DFT results

Calculations on cubic perovskite PbTiO$_3$ (started as Pmmm) with DFT-LDA yield a relative energy vs. the P4mm polymorph of 17.40 meV atom⁻¹. Calculations on BaTiO3 in Amm2 with DFT (PBE) (remark: doubtful: it includes the strain energy of another functional's geometry) yield a relative energy vs. the P4mm polymorph of -1.77 meV atom⁻¹.